Within r2SCAN, LuSc2Ge3 (001) (Cmcm) is found to have a surface energy of 1.2 J/m².
Within r2SCAN, the (011) surface of CaGdSc4O8 (Pmn21) is found to have a surface energy of 1.3 J/m².
Within r2SCAN, the (0001) surface of TiCo6Ge6 (P6/mmm) is found to have a surface energy of 1.6 J/m².
Within r2SCAN+rVV10, the (010) surface of (COS)(CO2)7 (P21) is found to have a surface energy of 0.1 J/m².